First-principles data

* Si(100)(2×1) with H–Si–Si–H dimers after replacement of H by I to a coverage of 0.8 × 10¹⁴ atoms/cm², recoil ejection of I from the surface, PKA: outermost I with 1 I–Si bond to the surface, E_PKA = 4.331 eV, direction: outward normal, cell: 1.18 nm², temperature: 0 K, one trajectory: r2SCAN molecular dynamics force pulling the I back (at 20.59 fs) 1.81 eV/Å, force pulling the I back (at 42.59 fs) 1.94 eV/Å, force pulling the I back (at 71.19 fs) 1.76 eV/Å, force pulling the I back (at 104.19 fs) 1.31 eV/Å, force pulling the I back (at 148.19 fs) 0.44 eV/Å